Relaxed structures from a DFT study of B on Si's site next to P on Si's site in Si2N2O (Cmc21)

They can include metastable forms, forms that only their symmetry keeps from distorting, and reference structures, such as a clean host or a free molecule. Many lattices were held, and may come from another functional. Learned potentials proposed many of the starting structures, and made any amorphous part.

A supercell with the defect (1 B, 64 N, 32 O, 1 P and 62 Si atoms, charge -1, net moment 1 μB), relaxed in HSE06:
160
Lattice="4.4423 8.2515 -9.7118 -4.4423 -8.2515 -9.7118 -13.327 -2.7505 0" pbc="T T T"
N -1.948 -0.682 -18.667
Si -11.746 -3.575 -16.966
Si -10.463 -0.831 -16.969
Si -7.306 -0.797 -17.005
Si -1.575 -0.824 -16.995
O -13.326 -3.885 -16.75
O -8.882 -1.126 -16.752
N -6.935 0.715 -16.265
N -11.36 -2.083 -16.188
N -6.396 -2.055 -16.242
N -2.489 -2.074 -16.238
N -1.96 0.679 -16.242
Si -7.305 -4.673 -14.568
Si -6.019 -1.914 -14.569
Si -2.867 -1.931 -14.566
Si -7.315 0.84 -14.594
Si -1.579 0.819 -14.57
Si -10.462 -4.667 -14.512
Si -11.752 -1.945 -14.508
Si -10.475 0.805 -14.534
O -8.877 -4.363 -14.324
O -4.441 -1.605 -14.332
O -8.896 1.118 -14.334
O -0.006 1.126 -14.323
N -10.837 -6.175 -13.773
N -6.392 -3.423 -13.814
N -2.497 -3.44 -13.81
N -6.936 -0.666 -13.817
N -1.938 -0.695 -13.816
N -6.418 2.087 -13.82
N -2.502 2.066 -13.821
N -11.351 -3.423 -13.709
N -10.867 -0.688 -13.741
Si -6.04 1.937 -12.151
Si -2.89 1.92 -12.155
Si -10.446 -6.314 -12.088
Si -7.313 -6.331 -12.147
Si -6.034 -3.581 -12.135
Si -2.877 -3.589 -12.136
Si -10.486 -0.854 -12.058
Si -7.323 -0.818 -12.145
Si -1.561 -0.839 -12.141
Si -1.58 4.672 -12.142
Si 1.57 4.675 -12.131
Si -11.705 -3.612 -12.002
O -8.87 -6.703 -11.93
O -13.318 -3.875 -11.864
O -4.455 -3.899 -11.9
O -8.893 -1.136 -11.889
O -4.466 1.625 -11.92
O -0.005 4.36 -11.903
N -15.285 -7.581 -11.373
N -11.378 -7.581 -11.385
N -6.965 -4.82 -11.392
N -6.4 -2.064 -11.391
N -2.491 -2.084 -11.386
N -10.842 0.686 -11.368
N -6.945 0.69 -11.382
N -2.012 0.655 -11.406
N -6.404 3.434 -11.369
N -2.496 3.423 -11.39
N 1.95 6.183 -11.38
N -10.792 -4.855 -11.281
N -11.351 -2.093 -11.211
B -10.423 -4.768 -9.761
Si -1.571 0.832 -9.758
Si -16.197 -10.173 -9.695
Si -14.888 -7.429 -9.702
Si -11.725 -7.372 -9.713
Si -6.024 -7.414 -9.709
Si -7.44 -4.685 -9.727
Si -6.039 -1.94 -9.714
Si -2.867 -1.93 -9.714
Si -10.457 0.817 -9.709
Si -7.308 0.836 -9.706
O 0.012 1.206 -9.729
Si -6.017 3.581 -9.7
Si -2.86 3.579 -9.716
Si -1.58 6.344 -9.712
Si 1.575 6.324 -9.708
O -13.32 -7.119 -9.476
O -4.445 -7.114 -9.458
O -9.004 -4.464 -9.527
P -11.76 -2.055 -9.515
O -4.452 -1.656 -9.471
O -8.884 1.149 -9.464
O -4.438 3.883 -9.473
O 0.001 6.637 -9.474
N -11.264 -3.597 -9.086
N -11.369 -8.908 -8.96
N -6.949 -6.179 -8.962
N -10.808 -6.121 -9.018
N -6.482 -3.434 -8.966
N -10.814 -0.716 -8.971
N -6.916 -0.666 -8.951
N -1.947 -0.667 -8.974
N -2.464 2.075 -8.961
N -1.956 4.832 -8.957
N 1.95 4.812 -8.951
N -15.285 -8.93 -8.931
N -2.473 -3.428 -8.946
N -6.399 2.082 -8.935
N -6.923 4.828 -8.929
Si -10.462 -6.273 -7.354
Si -11.724 -3.544 -7.409
Si -7.329 -6.328 -7.295
Si -6.043 -3.581 -7.309
Si -2.871 -3.58 -7.28
Si -10.449 -0.833 -7.281
Si -7.293 -0.813 -7.279
Si -1.553 -0.826 -7.303
Si -6.011 1.937 -7.261
Si -2.853 1.927 -7.291
Si -1.579 4.689 -7.285
Si 1.573 4.672 -7.281
O -13.304 -3.873 -7.109
O -4.457 -3.878 -7.09
O -8.867 -1.105 -7.05
O -4.431 1.624 -7.058
O -8.897 -6.634 -7.042
O -0.004 4.367 -7.046
N -10.848 -4.793 -6.556
N -15.31 -7.586 -6.495
N -6.934 -4.826 -6.53
N -11.31 -2.092 -6.517
N -6.394 -2.074 -6.531
N -2.474 -2.071 -6.53
N -10.838 0.676 -6.528
N -6.909 0.684 -6.506
N -1.944 0.677 -6.535
N -6.399 3.433 -6.484
N -2.486 3.435 -6.53
Si -10.474 -4.666 -4.893
Si -7.321 -4.677 -4.866
Si -11.731 -1.94 -4.869
Si -6.017 -1.928 -4.859
Si -2.86 -1.923 -4.859
Si -10.457 0.819 -4.855
Si -1.56 0.826 -4.865
Si -7.298 0.834 -4.833
O -8.894 -4.363 -4.629
O -4.438 -1.616 -4.631
O -8.882 1.141 -4.622
O 0.017 1.134 -4.647
N -11.37 -3.431 -4.089
N -6.397 -3.435 -4.103
N -2.492 -3.427 -4.089
N -10.837 -0.682 -4.093
N -6.933 -0.686 -4.097
N -1.946 -0.677 -4.099
N -2.471 2.073 -4.106
Si -11.754 -3.575 -2.424
Si -10.46 -0.832 -2.422
Si -7.311 -0.824 -2.422
Si -1.573 -0.823 -2.425
O -13.328 -3.899 -2.19
O -8.887 -1.154 -2.191
N -11.379 -2.072 -1.656
N -6.396 -2.076 -1.671
N -1.934 0.686 -1.673
